First-principles data

With r2SCAN+D4, we obtain for triclinic C6N4S6 (space group P-1) a total magnetic moment per atom of 0.0 Bohr magnetons per atom.
With r2SCAN+D4, we obtain for triclinic Se6Br3Cl (space group P1) a total magnetic moment per atom of 0.0 Bohr magnetons per atom.
With r2SCAN meta-GGA, we obtain for tetragonal Cu2FeCrS4 (space group I-4) a total magnetic moment per atom of 0.2 Bohr magnetons per atom.
Calculations on monoclinic BaCoTeO6 (space group C2/c) with r2SCAN+U yield a total magnetic moment per atom of 0.0 Bohr magnetons per atom.
With r2SCAN meta-GGA, we obtain for cubic Sc2MnH6 (space group Fm-3m) a total magnetic moment per atom of 0.1 Bohr magnetons per atom.
With r2SCAN meta-GGA, we obtain for orthorhombic BaFe2Te2Se (space group Amm2) a total magnetic moment per atom of 0.0 Bohr magnetons per atom.
Calculations on cubic BaSrAuBi (space group F-43m) with r2SCAN meta-GGA yield a total magnetic moment per atom of 0.0 Bohr magnetons per atom.
With r2SCAN meta-GGA, we obtain for Nb2Ni3Ge (space group P63/mmc) a total magnetic moment per atom of 0.5 Bohr magnetons per atom.
Calculations on triclinic manganous fluoride (space group P-1) with r2SCAN+U yield a total magnetic moment per atom of 1.1 Bohr magnetons per atom.
Calculations on hexagonal NaTl2 (space group P6/mmm) with r2SCAN meta-GGA yield a total magnetic moment per atom of 0.0 Bohr magnetons per atom.
Calculations on cubic VFeNiZn (space group F-43m) with r2SCAN meta-GGA yield a total magnetic moment per atom of 0.0 Bohr magnetons per atom.
Calculations on β-gallium monosulfide with r2SCAN meta-GGA yield a total magnetic moment per atom of 0.0 Bohr magnetons per atom.
Calculations on tetragonal EuNi2Sb2 (space group I4/mmm) with DFT (PBE) yield a total magnetic moment per atom of 0.0 Bohr magnetons per atom.
Calculations on Na2LiAs (space group Cmcm) with r2SCAN+rVV10 yield a total magnetic moment per atom of 0.0 Bohr magnetons per atom.
Calculations on Cs2LiAl3F12 (space group R-3m) with r2SCAN meta-GGA yield a total magnetic moment per atom of 0.0 Bohr magnetons per atom.
With HSEsol, we obtain for tetragonal NaInTe2 (space group I-4m2) a total magnetic moment per atom of 0.0 Bohr magnetons per atom.
With r2SCAN meta-GGA, we obtain for hexagonal ScMgAu (space group P-62m) a total magnetic moment per atom of 0.0 Bohr magnetons per atom.
With HSE06 hybrid DFT, we obtain for tetragonal HgHfF6 (space group P4_2/mcm) a total magnetic moment per atom of 0.0 Bohr magnetons per atom.
Calculations on rhombohedral copper sesquioxide (space group R-3c) with DFT (PBE) yield a total magnetic moment per atom of 0.0 Bohr magnetons per atom.
Calculations on orthorhombic V5Fe2B12 (space group Immm) with DFT (PBE) yield a total magnetic moment per atom of 0.1 Bohr magnetons per atom.
Calculations on tetragonal FeV2Se4 (space group I4_1md) with r2SCAN+rVV10 yield a total magnetic moment per atom of 0.0 Bohr magnetons per atom.
Calculations on orthorhombic AgBa2O3 (space group Immm) with r2SCAN meta-GGA yield a total magnetic moment per atom of 0.0 Bohr magnetons per atom.
With r2SCAN+U, we obtain for monoclinic Ni19O21 (space group C2/m) (remark: the magnetic order is undecided) a total magnetic moment per atom of 0.1 Bohr magnetons per atom.
Calculations on orthorhombic IrVO4 (space group Pnc2) with r2SCAN+rVV10 yield a total magnetic moment per atom of 0.0 Bohr magnetons per atom.